First-principles data

HSE predicts that monoclinic HgMgO$_{6}$Zn$_{4}$ [C2] (remark: doubtful: the cell and its end members may not have kept one structure) has an energy of mixing from Mg5HgO6 and Zn5HgO6 in the C2/m structure of -0.914 meV/atom.